Calculated properties

According to r²SCAN on r²SCAN+rVV10 geometries, 2H-phase WS<sub>2</sub> (P63/mmc) with 2.08% Cl-for-S substitution (dopant concentration 7.7×10²⁰ cm⁻³) (ordered uncharged dopants in a bulk layered crystal, r2SCAN+rVV10-optimized lattice of the undoped material, spin-orbit effects ignored) (remark: the same calculation in HSE06 missed its lab check) has a calculated doping-induced band gap change between the host-like band edges of -0.052 eV.
At the LAK on r²SCAN geometries level, SiGe (F-43m) with In replacing 1.56% of the Si atoms (3.7×10²⁰ cm⁻³) (atomically ordered alloy, neutral dopants on a regular lattice, r2SCAN cell of the dopant-free crystal, SOC off) (remark: the same calculation in HSE06 missed its lab check) shows a calculated doping-induced band gap change between the host-like band edges of -0.106 eV.
According to LAK on r²SCAN geometries, 3C-SiC (F-43m) with Al on 6.25% of the Si sites (3.0×10²¹ cm⁻³) (periodic array of neutral dopants, at the undoped r2SCAN lattice, no spin-orbit coupling) (remark: the same calculation in HSE06 missed its lab check) has a calculated doping-induced band gap change between the host-like band edges of -0.014 eV.
At the LAK on r²SCAN geometries level, SnO2 (P42/mnm) with Ce on 4.17% of the Sn sites (1.1×10²¹ cm⁻³) (periodic array of neutral dopants, at the undoped r2SCAN lattice, no spin-orbit coupling) (remark: the same calculation in HSE06 missed its lab check) shows a calculated doping-induced band gap change between the host-like band edges of 0.254 eV.